Calculated properties

Ga2TeSe2 (#109) | r2SCAN+rVV10 | mean phonon frequency (Ga): 173 cm-1 | mean phonon frequency (Te): 92 cm-1 | mean phonon frequency (Se): 157 cm-1